Simulation summary

Task: estimate the r²SCAN result for tetragonal Co₂ZrHfSb₂ in P4̄m2, no. 115.
Answer: theoretical direct band gap 1.36 eV

Q: What does GGA-PBEsol give for the (113) tetragonal PdNiLiSb surface in P4/nmm, no. 129 (no spin)?
A: The γ_surf is 1.07 J/m2.